{"formula": "junction between AlSb₀.₉₃₇₅As₀.₀₆₂₅ and Ga₀.₅Al₀.₅Sb on a (110) InAs substrate", "xc": "HSE06 + SOC", "electron barrier from the first layer into the second [eV]": -0.036, "hole barrier from the first layer into the second [eV]": -0.272, "theoretical first layer's gap [eV]": 1.426, "theoretical second layer's gap [eV]": 1.118}
{"formula": "junction between Zn0.8125Mg0.1875O and Zn0.9375Cd0.0625O on a (0001) Zn0.9375Cd0.0625O substrate", "xc": "HSE06 + SOC", "electron barrier from the first layer into the second [eV]": -0.396, "theoretical first layer's gap [eV]": 2.865, "theoretical second layer's gap [eV]": 2.293}